Ni-for-Si substitution at the Σ11 (113)[1-10] symmetric tilt grain boundary in cubic fluorite-type NiSi2, one antisite atom per 0.72 nm², at an Si site 1.3 Å from the boundary plane
functional: DFT (r2SCAN)
remark: not checked against measurements
E_seg relative to a substitutional site in bulk NiSi2 (negative if bound): 0.66 eV